Computed values

We ran ωB97X-D3(BJ) on gaseous SnH2Me2⁻ (doublet, anion of: dihydridodimethyltin) (remark: the ion is at best metastable) and found that its lowest Hirshfeld spin population on one lone H on the central Sn is 0.00, its highest Hirshfeld spin population on one lone H on the central Sn is 0.20, its lowest Hirshfeld spin population on one methyl ligand is 0.01 and its highest Hirshfeld spin population on one methyl ligand is 0.27.